First-principles data

r2SCAN predicts that Ag2CdSiS4 (Pc) has an electronic permittivity by r2SCAN of 5.82.
r2SCAN, from the Fermi surface predicts that D022 TaGa₃ has a mean plasma frequency of 2.38 eV.
G0W0@r2SCAN predicts that orthorhombic Pd₃Au₂H (Imm2, orthorhombic) has a lifetime of electrons at 2 eV by G0W0 of 11.5 fs, an inelastic mean free path of electrons at 2 eV by G0W0 of 12.0 nm, an inelastic mean free path of electrons at 5 eV by G0W0 of 2.2 nm, a lifetime of holes at 2 eV by G0W0 of 2.3 fs and an inelastic mean free path of holes at 2 eV by G0W0 of 0.5 nm.
r2SCAN predicts that trigonal Sr₆RhPt (P3̄1c, trigonal) (wavelength: 633, thickness: 10) has a yellowness b* of 6, a chroma C* of 7, a share of sunlight that a flat surface absorbs of 43 %, a transmittance of daylight through a film 10 nm thick of 51 %, a width of the hyperbolic range of photon energy of 0.00 eV and a contrast of the reflectance between polarisations at 633 nm of 2 points.
r2SCAN gives monoclinic SmGd₃Al₄O₁₂ (Pm, monoclinic) a formation energy of -3.59 eV/atom.
r2SCAN predicts that the (213) surface of CaAg2Si2 (I4/mmm) has a surface energy of 1.05 J/m2.
r2SCAN predicts that orthorhombic KNaTe (Pnma, orthorhombic) has a calculated band gap of 2.65 eV.
HSE06 with spin-orbit coupling where it matters, at 300 K gives chalcopyrite CdSnAs₂ a density-of-states mass of the holes in HSE06 of 0.29 mₑ.
HSE06 predicts that Rb2PdCl3F (Amm2) has a calculated least direct gap of 3.21 eV.
r2SCAN+rVV10 predicts that rhombohedral Bi₃SbSe₆ (R3m, rhombohedral) has a shear modulus of 21 GPa and a Young's modulus of 52 GPa.
r2SCAN predicts that Sc2AsSe (R-3m) has a shear modulus of 59 GPa and a Young's modulus of 144 GPa.
Slack's formula on r2SCAN+rVV10's elastic constants gives tetragonal ZnBeTe₂ (I4̄2d, tetragonal) a lattice thermal conductivity at 300 K by Slack's formula of 5.72 W/(m K).